Simulation summary

When an Ag atom dissolved interstitially in amorphous Ni55W45 (relaxed from the largest voids, mean over sites) is calculated with r²SCAN (remark: not checked against measurements; a learned potential made the glass; other atoms move most in some hops), the E_sol at the saddle point of the easiest hop, referenced to bulk Ag is 3.32 eV.
We ran r²SCAN on an Zn atom dissolved interstitially in amorphous NbN (relaxed from the largest voids, mean over sites) (remark: this method missed its lab check; a learned potential made the glass; other atoms move most in some hops; an estimate, as the glass settled further at some sites; single hops understate the barrier to diffusion) and found that its E_sol at the saddle point of the easiest hop, referenced to bulk Zn is 2.68 eV.
We ran r²SCAN on an Mg atom dissolved interstitially in amorphous Ti42C17N41 (relaxed from the largest voids, mean over sites) (remark: this method missed its lab check; a learned potential made the glass; single hops understate the barrier to diffusion) and found that its E_sol at the saddle point of the easiest hop, referenced to bulk Mg is 0.17 eV.
When an Na atom dissolved interstitially in amorphous Ta36Si14N50 (relaxed from the largest voids, mean over sites) is calculated with RPBE on r2SCAN geometries (remark: the same calculation in r2SCAN missed its lab check; a learned potential made the glass; the glass settled further at some sites; an estimate, as the glass settled further at some sites; other atoms move most in some hops; single hops understate the barrier to diffusion), the E_sol at the saddle point of the easiest hop, referenced to bulk Na is 2.40 eV.
We ran r²SCAN on an B atom dissolved interstitially in amorphous Ru80P20 (relaxed from the largest voids, mean over sites) (remark: not checked against measurements; a learned potential made the glass; some hops end in hardly any well) and found that its E_sol at the saddle point of the easiest hop, referenced to bulk B is 0.52 eV.
When an Mo atom dissolved interstitially in amorphous TiB2 (relaxed from the largest voids, mean over sites) is calculated with RPBE on r2SCAN geometries (remark: the same calculation in r2SCAN missed its lab check; a learned potential made the glass; the glass settled further at some sites; an estimate, as the glass settled further at some sites; single hops understate the barrier to diffusion), the E_sol at the saddle point of the easiest hop, referenced to bulk Mo is 1.76 eV.
We ran RPBE on r2SCAN geometries on an La atom dissolved interstitially in amorphous TaC (relaxed from the largest voids, mean over sites) (remark: the same calculation in r2SCAN missed its lab check; a learned potential made the glass; an estimate, as the glass settled further at some sites; some hops end in hardly any well; the glass settled further at some sites; other atoms move most in some hops; some hops don't start from their lowest state; single hops understate the barrier to diffusion) and found that its E_sol at the saddle point of the easiest hop, referenced to bulk La is 2.05 eV.
We ran RPBE on r2SCAN geometries on an Au atom dissolved interstitially in amorphous Ti37Al27C36 (relaxed from the largest voids, mean over sites) (remark: the same calculation in r2SCAN missed its lab check; a learned potential made the glass; an estimate, as the glass settled further at some sites; single hops understate the barrier to diffusion) and found that its E_sol at the saddle point of the easiest hop, referenced to bulk Au is 0.58 eV.
We ran RPBE on r2SCAN geometries on an Ag atom dissolved interstitially in amorphous W39Si23N38 (relaxed from the largest voids, mean over sites) (remark: the same calculation in r2SCAN missed its lab check; a learned potential made the glass; an estimate, as the glass settled further at some sites; some hops end in hardly any well; single hops understate the barrier to diffusion) and found that its E_sol at the saddle point of the easiest hop, referenced to bulk Ag is 2.87 eV.
We ran PBEsol on r2SCAN geometries on an extra In atom in amorphous Ni55W45 (relaxed from the largest voids, mean over sites) (remark: not checked against measurements; a learned potential made the glass; other atoms move most in some hops; some hops end in hardly any well) and found that its E_sol at the saddle point of the easiest hop, referenced to bulk In is 2.94 eV.
When an Hf atom dissolved interstitially in amorphous Ni50Zr50 (relaxed from the largest voids, mean over sites) is calculated with r²SCAN (remark: not checked against measurements; a learned potential made the glass; other atoms move most in some hops), the E_sol at the saddle point of the easiest hop, referenced to bulk Hf is 1.49 eV.
When an Bi atom dissolved interstitially in amorphous Ru80P20 (relaxed from the largest voids, mean over sites) is calculated with PBEsol on r2SCAN geometries (remark: not checked against measurements; a learned potential made the glass; other atoms move most in some hops), the E_sol at the saddle point of the easiest hop, referenced to bulk Bi is 4.37 eV.